crystal & space group & functional & remark & net magnetic moment [μB per atom] \\
\hline
Hf2NbAl & Cmcm & r2SCAN & - & 0.00 \\
SrCu$_{4}$Si & #187 & r2SCAN & - & 0.00 \\
ScSbS$_{3}$ & #160 & r²SCAN+D4 & - & 0.00 \\
Hf$_{2}$Pd$_{2}$In & #127 & r2SCAN & - & 0.00 \\
RhPd5 & P4/mmm & r²SCAN+rVV10 & - & 0.56 \\
NiAlW$_{2}$O$_{8}$ & #1 & r²SCAN+U & - & 0.00 \\
YSb$_{3}$S$_{6}$ & #11 & r²SCAN+rVV10 & - & 0.00 \\
Ti$_{4}$V$_{7}$WO$_{28}$ & #146 & r2SCAN & the magnetic order is undecided & 0.01 \\